Simulation summary

With DFT-LDA, we obtain for trigonal Ga4TeSeS2 [P3m1] a V/N of 23.5 A^3/atom. Calculations on TaAs2 [C2/m] with PET-OMat-S (machine-learned potential) yield a V/N of 18.4 A^3/atom.